the abstraction reaction SiH2Cl2 + CF3 → SiHCl2 + CHF3 in the gas phase was studied in CCSD(T)//ωB97X-D3(BJ), where its heat of reaction ΔH at 298 K equals -60.6 kJ/mol. the gas-phase reaction Al(CH3)3 + Si(OH)2(OSiH3)2 → Al(OSi(OH)(OSiH3)2)(CH3)2 + CH4 (second reactant: a molecular model of a geminal silanol; surface modeled: silica) was studied in PBE0-D3(BJ)//ωB97X-D3(BJ) (remark: not checked against measurements; the new group bends back onto the metal, which a surface may not allow), where its heat of reaction ΔH at 298 K equals -176.7 kJ/mol.